Compound; Space group; Functional; E_f [eV per atom]
SrCdSn2O6; R3; GGA-PBEsol; -1.92